At the PBEsol ΔSCF on r2SCAN geometries level, a Ti atom (bonded to 1 H at 1.74 Å and 6 N at 2.13 to 2.19 Å; bonded to the added H; 2.2 Å into the electrode from the electrode's outer plane) at interstitial H (3.2 Å into the electrode from the electrode's outer plane) in a stack of TiN(001)/a-SiO2/TiN(001) (+1.7 O/nm²) (remark: atoms' shifts narrowly missed their lab check; one small model of the interface) shows a Ti 2p core-level shift (CLS) referenced to the same atom in the defect-free cell of -0.02 eV, a Ti 2p chemical shift due to initial-state effects, relative to the same atom in the defect-free system of -0.03 eV and a final-state contribution to the Ti 2p core-level shift relative to the same atom without the defect of 0.01 eV.
According to PBEsol ΔSCF on r2SCAN geometries, Ga_In–Ti_In in bixbyite indium oxide (space group Ia-3, No. 206) (charge +1, on the In site with 6 O at 2.13 to 2.23 Å, atom: Ti with 6 O at 1.86 to 2.17 Å, part of the defect) (remark: such values missed their lab check, which had only other elements) has a Ti 2p XPS chemical shift vs. Ti on the In site (q = +1) of -0.13 eV.